{"compound": "gaseous SbCl2(SMe)⁺", "system": "doublet, cation of: dichloro(methanethiolato)antimony", "method": "ωB97X-D3(BJ)", "shortest distance from the central antimony atom to a ligand chlorine atom [Å]": 2.287, "center-to-ligand d_max(Sb–Cl) [Å]": 2.295, "R_Sb–S [Å]": 2.579, "Cl–Sb–Cl interatomic angle [°]": 98, "smallest Cl–Sb–S bond angle [°]": 86, "largest chlorine–antimony–sulfur bond angle [°]": 93}
{"compound": "gaseous SbCl2(NMe2)", "method": "PBE0-D3(BJ)", "minimum Sb-Cl distance from the central atom to a ligand [Å]": 2.347, "longest center-to-ligand Sb-Cl distance [Å]": 2.375, "distance from the central Sb to the ligand N atom [Å]": 1.989, "IAO atomic charge at the Sb center [e]": 1.09, "central-atom Sb charge from Bader charge analysis [e]": 1.61}